Computed values

Within r²SCAN, the V_CH complex close to the SiO₂-on-polar-4H-SiC interface (3.8 Å into the 4H-SiC from its (0001) silicon-face interface with SiO₂ (interface 1)) (remark: one site in one model; the passivant doesn't stay bonded at the defect; the same calculation in HSE06 missed its lab check) is found to have a 0/-1 trap level above the valence band edge of 4H-SiC of 1.90 eV. Within TASK, interstitial H near the interface of Al2O3 on 4H-SiC(0001) (2.5 Å into the 4H-SiC from interface 2, the C face, (000-1), of 4H-SiC against Al2O3, bonded to 1 C + 1 Si at charge +1, bonded to 1 C at charge -1) (remark: one site in one model; the same calculation in HSE06 missed its lab check) is found to have a +1/-1 trap level above the valence band edge of 4H-SiC of 1.70 eV.